Simulation summary

r2SCAN+rVV10 gives the etch step (*O)2Si(OH)2 + HCl(g) → (*O)SiCl(OH)2 + *OH (HCl breaking the Si-O back bond) on SiO$_{2}$(0001) (α-quartz) with a surface hydroxyl density of 9.7 nm⁻² in the form of geminal silanols (1.44 nm² slab cell) a length of the new Si-Cl bond in the product of 2.05 Å and a length of the new O-H bond in the product of 0.96 Å.
HSE06 hybrid DFT predicts that substitutional silicon (Si_Zn) with additional hydrogen near the a-HfO$_{2}$/a-InGaZn$_{4}$O$_{7}$ heterointerface (2.3 Å from interface 1 on the amorphous InGaZn$_{4}$O$_{7}$ side) (remark: one site in one model; not checked against measurements) has a binding energy (positive if bound) relative to a free H atom (Fermi level at the VBM of amorphous InGaZn4O7) of 4.88 eV, a binding energy (positive if bound) relative to a free H atom (Fermi level at mid-gap of amorphous InGaZn4O7) of 3.65 eV and a binding energy (positive if bound) relative to a free H atom (Fermi level at the CBM of amorphous InGaZn4O7) of 2.41 eV.
HSE06 on r2SCAN geometries predicts that an O atom (bonded to 1 In, 1 Ga and 2 Zn; 3.64 Å from the defect) at interstitial H (charge -1; as a hydroxyl; nearest metals Ga at 2.4 Å, In at 2.6 Å, In at 2.6 Å, Zn at 3.0 Å and Ga at 3.2 Å) in amorphous phase of InGaZnO$_{4}$ (270 K/ps quench) (remark: such values missed their lab check; a learned potential made the glass; it may ionize in a larger cell; metals trap two of the electrons, and in HSE06 such forms are almost never as stable as charge +1; includes a lasting rearrangement of the glass) has a quadrupole coupling C_Q of ¹⁷O of 3.71 MHz.
PBE0-D3(BJ) on r2SCAN+rVV10 geometries predicts that the reaction Al-N + HCl → Al-Cl + H-N of one molecule with one Al-N bond in AlN (amorphous) (mean of representative bonds, n = 3) (remark: the same calculation in r2SCAN+rVV10 missed its lab check on reaction energies; a learned potential made the glass; the search is unsure in glasses with a metal; at some sites the attacked bond doesn't fully break) has a reaction energy (from the free gas and the empty glass, negative if favourable) of 1.97 eV.
DFT (PBEsol) predicts that a P$_{Ti}$ center in rock-salt titanium nitride (remark: not checked against measurements) has a relaxation volume of -1.9 Å³, a slope of the formation energy with tensile biaxial strain in the (001) plane of 57 meV/% and a slope of the formation energy with tensile strain under uniaxial stress along [100] of 24 meV/%.
LAK on r2SCAN geometries gives an O atom (bonded to 3 In at 2.03 to 2.08 Å) in amorphous In-Ga-Zn-O (In:Ga:Zn = 3:1:2) (quenched structure 3, no defects) (remark: such values missed their lab check; a learned potential made the glass) a quadrupole coupling C_Q of ¹⁷O of 4.31 MHz.
PBEsol ΔSCF on r2SCAN+rVV10 geometries gives a surface Ru atom (bonded to 6 Al and 4 Ru, and to Zr of the adsorbate; 0.2 Å below the adsorbate-free surface's top heavy atom) beside intact adsorbed ZrCl4 on bare (110) face of RuAl (θ = 1.00 nm⁻²) (remark: its lab check passed, but had no case like this; its calibration, in a metal, may not carry over) a core-level Ru 3d5/2 binding energy (from the Fermi level, calibrated to one measured line) of 278.93 eV.
RPBE//r2SCAN+rVV10 predicts that the etch step (*Si)2(*SiH)Si(NH2) + H2O(g) → (*Si)2Si(NH2)(OH) + *SiH2 (H2O breaking the Si-Si dimer bond) on dimerized Si(100)-(2×1) with one terminal Si-H bond per dimer atom (A$_{cell}$ = 1.18 nm²) (remark: not checked against measurements) has an adsorption energy before reaction (negative if bound) of -0.02 eV and a reaction energy (from the separated reactants to the product) of -0.29 eV.
r2SCAN+rVV10//rev-vdW-DF2 gives the reaction Hacac* → acac* + H* on Al/Sc-terminated Al3Sc(111) (Hacac: acetylacetone (enol), acac: acetylacetonate) (remark: the same calculation in rev-vdW-DF2 missed its lab check) an activation barrier from the adsorbed reactant of 0.46 eV and an energy of the transition state relative to the gas-phase reactant of -1.32 eV.
PBEsol ΔSCF on r2SCAN+rVV10 geometries predicts that a C atom (bonded to 3 H and C) of intact adsorbed RuCpEt(CO)2 on pristine Ru(0001) (θ = 0.99 nm⁻²) (remark: its lab check passed, but had no case like this; at best metastable, as a reacted form is lower; the hole is probably overscreened in this small cell; a charge-transfer final state, so the main line may lie higher) has a core-level C 1s binding energy (from the Fermi level, calibrated to one measured line) of 284.54 eV.
DD-PBE0 on HSE06 geometries predicts that a nearest-neighbor O$_{i}$–O$_{N}$ pair in beta-silicon nitride (charge 0, spin 1/2, on the N site with 3 Si at a mean 1.73 Å, about Cs symmetry, nucleus: Si with 4 N at 1.73 to 1.77 Å, 2.49 Å from the atom with the most spin) has a net spin on the atom (in its Voronoi cell) of -0.005 electrons.
optB88-vdW on rev-vdW-DF2 geometries gives an ordered monolayer of the thiol C6H6S (R-SH → RS* + H*, R = phenyl, H* on a surface anion) on bare α-Al2O3(0001) (3.41 molecules per nm², 2 per cell) (remark: not checked against measurements) a reaction energy per molecule (from the uncoated surface and the gas, negative if favourable) of -2.12 eV.